DFT results

| compound | system | method | result |
|---|---|---|---|
| layered hexagonal (held flat) AlN with Sc on 16.7% of the cation sites | clamped to the wurtzite phase's (0001) plane at -3% biaxial strain, one quasi-random Al40Sc8N48 cell | r²SCAN+rVV10 | effective coordination number of Al 3.1; mean bond length of Al 1.762 Å; effective coordination number of Sc 3.9; mean bond length of Sc 1.971 Å; effective coordination number of N 3.0; mean bond length of N 1.781 Å |
| calcium- and zirconium-codoped wurtzite Al0.75Sc0.25N, with 4.17% and 4.17% of cation sites occupied, respectively | zero stress, one Al32Sc12Zr2Ca2N48 special quasirandom structure (SQS) | r²SCAN+rVV10 | effective coordination number of Al 4.0; mean bond length of Al 1.907 Å; effective coordination number of Zr 4.1; mean bond length of Zr 2.064 Å; effective coordination number of Sc 4.0; mean bond length of Sc 2.083 Å |
| monoclinic (P21/c) HfO2 with Al on 12.5% of the cation sites and compensating vacancies on 3.12% of the O sites | clamped to the polar phase's (111) plane at 0% biaxial strain, in its own lowest orientation, one quasi-random Hf28Al4O62 cell | r²SCAN+rVV10 | effective coordination number of Al 4.9; mean bond length of Al 1.871 Å; effective coordination number of Hf 6.1; mean bond length of Hf 2.107 Å; effective coordination number of O 3.0; mean bond length of O 2.071 Å |
| polar orthorhombic (Pca21) Hf0.5Zr0.5O2 with Al on 6.25% of the cation sites and compensating vacancies on 1.56% of the O sites | (001) film at -1% biaxial strain, one quasi-random Hf15Zr15Al2O63 cell | r²SCAN+rVV10 | effective coordination number of Al 5.1; mean bond length of Al 1.907 Å; effective coordination number of Hf 6.7; mean bond length of Hf 2.121 Å; effective coordination number of Zr 6.6; mean bond length of Zr 2.129 Å |
| B3-type AlN with cation-site occupancies of 8.33% B and 8.33% Lu | zero stress, one Al40B4Lu4N48 special quasirandom structure (SQS) | r²SCAN+rVV10 | effective coordination number of Al 4.0; mean bond length of Al 1.893 Å; effective coordination number of Lu 4.0; mean bond length of Lu 2.122 Å; effective coordination number of B 3.8; mean bond length of B 1.663 Å |
| tetragonal (P42/nmc) ZrO2 with Al on 3.12% of the cation sites, Y on 3.12% of the cation sites and compensating vacancies on 1.56% of the O sites | stress-free, one quasi-random Zr30AlYO63 cell | r²SCAN+rVV10 | effective coordination number of Al 4.0; mean bond length of Al 1.819 Å; effective coordination number of Zr 6.6; mean bond length of Zr 2.149 Å; effective coordination number of Y 7.7; mean bond length of Y 2.322 Å |
| Be-doped rocksalt Al0.75Sc0.25N with 6.25% cation substitution and charge-compensating vacancies on 2.08% of the nitrogen sites | zero stress, one Al33Sc12Be3N47 special quasirandom structure (SQS) | r²SCAN+rVV10 | effective coordination number of Al 5.7; mean bond length of Al 2.047 Å; effective coordination number of Sc 5.8; mean bond length of Sc 2.151 Å; effective coordination number of Be 3.0; mean bond length of Be 1.758 Å |
| polar orthorhombic (Pca21) ZrO2 with Al on 6.25% of the cation sites and Ta on 6.25% of the cation sites | (001) film at 0% biaxial strain, one quasi-random Zr28Al2Ta2O64 cell | r²SCAN+rVV10 | effective coordination number of Al 5.7; mean bond length of Al 1.960 Å; effective coordination number of Zr 6.6; mean bond length of Zr 2.137 Å; effective coordination number of Ta 6.5; mean bond length of Ta 2.036 Å |
| B1-phase AlN with Sc occupying 8.33% of cation sites | zero stress, one Al44Sc4N48 special quasirandom structure (SQS) | r²SCAN+rVV10 | effective coordination number of Al 6.0; mean bond length of Al 2.030 Å; effective coordination number of Sc 6.0; mean bond length of Sc 2.130 Å; effective coordination number of N 5.9; mean bond length of N 2.037 Å |
| B1-phase AlN with Dy occupying 8.33% of cation sites | zero stress, one Al44Dy4N48 special quasirandom structure (SQS) | r²SCAN+rVV10 | effective coordination number of Al 5.8; mean bond length of Al 2.040 Å; effective coordination number of Dy 6.0; mean bond length of Dy 2.244 Å; effective coordination number of N 5.7; mean bond length of N 2.050 Å |
| Ge-doped layered hexagonal Al0.67Sc0.33N with charge-compensating cation vacancies (Ge on 18.8%, vacancies on 6.25% of cation sites), layers held flat | zero stress, one Al20Sc16Ge9N48 special quasirandom structure (SQS) | r²SCAN+rVV10 | effective coordination number of Al 4.3; mean bond length of Al 1.964 Å; effective coordination number of Sc 4.7; mean bond length of Sc 2.108 Å; effective coordination number of Ge 4.3; mean bond length of Ge 1.922 Å |
| ZB Al0.75Sc0.25N containing 2.08% yttrium (cation basis) | zero stress, one Al35Sc12YN48 special quasirandom structure (SQS) | r²SCAN+rVV10 | effective coordination number of Al 4.0; mean bond length of Al 1.910 Å; effective coordination number of Sc 4.0; mean bond length of Sc 2.066 Å; effective coordination number of Y 4.0; mean bond length of Y 2.181 Å |
| (Ca, Ti) co-doped layered hexagonal AlN with 25% Ca and 25% Ti on the cation sites, layers held flat | zero stress, one Al24Ca12Ti12N48 special quasirandom structure (SQS) | r²SCAN+rVV10 | effective coordination number of Al 4.3; mean bond length of Al 1.971 Å; effective coordination number of Ca 4.8; mean bond length of Ca 2.280 Å; effective coordination number of Ti 4.2; mean bond length of Ti 1.981 Å |
| B3-type AlN with cation-site occupancies of 16.7% Zn and 16.7% Si | zero stress, one Al32Zn8Si8N48 special quasirandom structure (SQS) | r²SCAN+rVV10 | effective coordination number of Al 3.9; mean bond length of Al 1.882 Å; effective coordination number of Si 3.9; mean bond length of Si 1.769 Å; effective coordination number of Zn 3.9; mean bond length of Zn 2.006 Å |
| wurtzite AlN alloyed with Gd at 16.7% of the cation sites | (0001) film, equibiaxial strain 0%, one SQS realization, cell contents Al40Gd8N48 | r²SCAN+rVV10 | effective coordination number of Al 4.0; mean bond length of Al 1.909 Å; effective coordination number of Gd 4.0; mean bond length of Gd 2.238 Å; effective coordination number of N 3.6; mean bond length of N 1.924 Å |
| wurtzite AlN alloyed with B at 20.8% of the cation sites | zero stress, one Al38B10N48 special quasirandom structure (SQS) | r²SCAN+rVV10 | effective coordination number of Al 4.0; mean bond length of Al 1.874 Å; effective coordination number of B 3.9; mean bond length of B 1.642 Å; effective coordination number of N 3.6; mean bond length of N 1.795 Å |
| rock salt AlN with compensating vacancies on 2.08% of the cation sites and compensating vacancies on 2.08% of the N sites | stress-free, Al47N47 cell | r²SCAN+rVV10 | effective coordination number of Al 5.8; mean bond length of Al 2.010 Å; effective coordination number of N 5.8; mean bond length of N 2.011 Å |
| lithium- and vanadium-codoped wurtzite AlN, with 4.17% and 4.17% of cation sites occupied, respectively | zero stress, one Al44Li2V2N48 special quasirandom structure (SQS) | r²SCAN+rVV10 | effective coordination number of Al 3.9; mean bond length of Al 1.886 Å; effective coordination number of Li 3.9; mean bond length of Li 2.030 Å; effective coordination number of V 3.9; mean bond length of V 1.820 Å |
| wurtzite Al0.67Sc0.33N alloyed with Ga at 16.7% of the cation sites | (0001) film, equibiaxial strain -3%, one SQS realization, cell contents Al24Sc16Ga8N48 | r²SCAN+rVV10 | effective coordination number of Al 4.0; mean bond length of Al 1.884 Å; effective coordination number of Sc 4.0; mean bond length of Sc 2.050 Å; effective coordination number of Ga 4.0; mean bond length of Ga 1.942 Å |
| wurtzite AlN with Mg on 8.33% of the cation sites and Zr on 8.33% of the cation sites | (0001) film at 0% biaxial strain, one quasi-random Al40Mg4Zr4N48 cell | r²SCAN+rVV10 | effective coordination number of Al 4.0; mean bond length of Al 1.896 Å; effective coordination number of Mg 4.0; mean bond length of Mg 2.055 Å; effective coordination number of Zr 4.0; mean bond length of Zr 2.056 Å |
| ZB AlN containing 8.33% boron (cation basis) | zero stress, one Al44B4N48 special quasirandom structure (SQS) | r²SCAN+rVV10 | effective coordination number of Al 4.0; mean bond length of Al 1.884 Å; effective coordination number of B 3.9; mean bond length of B 1.662 Å; effective coordination number of N 3.8; mean bond length of N 1.853 Å |
| wurtzite Al0.83Sc0.17N with La on 12.5% of the cation sites | stress-free, one quasi-random Al34Sc8La6N48 cell | r²SCAN+rVV10 | effective coordination number of Al 3.9; mean bond length of Al 1.918 Å; effective coordination number of La 4.1; mean bond length of La 2.333 Å; effective coordination number of Sc 3.9; mean bond length of Sc 2.088 Å |
| ZB Al0.83Sc0.17N containing 16.7% gadolinium (cation basis) | zero stress, one Al32Sc8Gd8N48 special quasirandom structure (SQS) | r²SCAN+rVV10 | effective coordination number of Al 4.0; mean bond length of Al 1.920 Å; effective coordination number of Sc 4.0; mean bond length of Sc 2.075 Å; effective coordination number of Gd 4.0; mean bond length of Gd 2.239 Å |
| calcium- and zirconium-codoped wurtzite AlN, with 8.33% and 8.33% of cation sites occupied, respectively | (0001) film, equibiaxial strain 0%, one SQS realization, cell contents Al40Ca4Zr4N48 | r²SCAN+rVV10 | effective coordination number of Al 3.9; mean bond length of Al 1.901 Å; effective coordination number of Ca 4.0; mean bond length of Ca 2.251 Å; effective coordination number of Zr 4.1; mean bond length of Zr 2.069 Å |
| B1-phase Al0.67Sc0.33N with Lu occupying 2.08% of cation sites | zero stress, one Al31Sc16LuN48 special quasirandom structure (SQS) | r²SCAN+rVV10 | effective coordination number of Al 5.8; mean bond length of Al 2.072 Å; effective coordination number of Sc 5.9; mean bond length of Sc 2.166 Å; effective coordination number of Lu 5.9; mean bond length of Lu 2.202 Å |
| magnesium- and tantalum-codoped wurtzite AlN, with 16.7% and 8.33% of cation sites occupied, respectively | zero stress, one Al36Mg8Ta4N48 special quasirandom structure (SQS) | r²SCAN+rVV10 | effective coordination number of Al 3.9; mean bond length of Al 1.894 Å; effective coordination number of Mg 3.9; mean bond length of Mg 2.046 Å; effective coordination number of Ta 3.9; mean bond length of Ta 1.943 Å |
| layered hexagonal phase of Al0.67Sc0.33N with a boron cation fraction of 12.5%, constrained to stay flat | zero stress, one Al26Sc16B6N48 special quasirandom structure (SQS) | r²SCAN+rVV10 | effective coordination number of Al 4.0; mean bond length of Al 1.932 Å; effective coordination number of Sc 4.5; mean bond length of Sc 2.106 Å; effective coordination number of B 2.2; mean bond length of B 1.422 Å |
| layered hexagonal (held flat) Al0.75Sc0.25N with Zr on 12.5% of the cation sites and compensating vacancies on 4.17% of the cation sites | stress-free, one quasi-random Al28Sc12Zr6N48 cell | r²SCAN+rVV10 | effective coordination number of Al 4.3; mean bond length of Al 1.964 Å; effective coordination number of Zr 4.7; mean bond length of Zr 2.103 Å; effective coordination number of Sc 4.7; mean bond length of Sc 2.113 Å |
| P42/nmc tetragonal ZrO2, Al on 6.25% of cation sites, compensating O vacancies on 1.56% of O sites | polar-phase (001) in-plane lattice, ε∥ = -1%, this phase in its lowest-energy epitaxial orientation, single quasirandom Zr30Al2O63 supercell | r²SCAN+rVV10 | effective coordination number of Al 4.0; mean bond length of Al 1.816 Å; effective coordination number of Zr 6.5; mean bond length of Zr 2.139 Å; effective coordination number of O 3.1; mean bond length of O 2.111 Å |
| HfO2:(Al,F) in the polar Pca2₁ phase, 3.12% cation-site Al and 1.56% anion-site F | zero stress, one Hf31AlO63F special quasirandom structure (SQS) | r²SCAN+rVV10 | effective coordination number of Al 5.9; mean bond length of Al 1.948 Å; effective coordination number of Hf 6.7; mean bond length of Hf 2.128 Å; effective coordination number of O 3.4; mean bond length of O 2.120 Å |
| rock salt AlN with Gd on 8.33% of the cation sites | stress-free, one quasi-random Al44Gd4N48 cell | r²SCAN+rVV10 | effective coordination number of Al 5.7; mean bond length of Al 2.040 Å; effective coordination number of Gd 6.0; mean bond length of Gd 2.267 Å; effective coordination number of N 5.6; mean bond length of N 2.051 Å |
| wurtzite AlN with In on 16.7% of the cation sites and Gd on 16.7% of the cation sites | stress-free, one quasi-random Al32In8Gd8N48 cell | r²SCAN+rVV10 | effective coordination number of Al 4.0; mean bond length of Al 1.916 Å; effective coordination number of In 4.0; mean bond length of In 2.144 Å; effective coordination number of Gd 4.0; mean bond length of Gd 2.247 Å |